Formula	Space group	System	Functional	Remark	Result
monoclinic sodium hydrosulfide (NaHS)	#11	(010) surface, 9.0 Å film	r²SCAN	-	geometric slab thickness excluding atomic radii 7.706 Å; separation of the closest pair of atoms 1.344 Å
MgCdO2	Pm	-	r²SCAN	-	average nearest-neighbor distance around Cd (CN = 4) 2.184 Å
tetragonal ordered InAs$_{0.8}$Sb$_{0.2}$	#119	-	PBEsol	doubtful	shear modulus (VRH average) 23.84 GPa; modulus of elasticity (Hill average) 62.13 GPa; C$_{11}$ 88.43 GPa; C$_{12}$ 27.98 GPa; C$_{13}$ 41.53 GPa; C$_{33}$ 73.92 GPa
Zn2CdO3	Cmc21	(100) surface, 10.2 Å film	r2SCAN+D4	doubtful: it includes the strain energy of another functional's geometry	γ$_{surf}$ 1.18 J/m²
orthorhombic lithium thiogallate (LiGaS$_2$)	#33	(010) surface, 11.8 Å film	LDA	doubtful: it includes the strain energy of another functional's geometry	γ$_{surf}$ 0.62 J/m²
ordered ZrSe$_{0.5}$S$_{1.5}$	-	sheet	GFN1-xTB (tight binding)	doubtful: the cell and its end members may not have kept one structure	ΔE$_{mix}$ vs. isostructural 2D ZrS$_2$ and 2D ZrSe$_2$ -15.77 meV atom⁻¹
orthorhombic Li1 Sc3	#71	-	PBEsol	-	electronic density of states near the Fermi level (within about 0.4 eV) 1.423 states/eV per atom; Drude ħω_p (rms average over x, y and z) 2.767 eV; direction-averaged ρλ 13.41 10⁻¹⁶ Ω m²; alloy formation energy referenced to the P63/mmc phases of scandium and lithium 120.4 meV atom⁻¹
ZrSi2N4	P21/m	-	rev-vdW-DF2	doubtful	m$_h$* (harmonic average over directions) 1.508 mₑ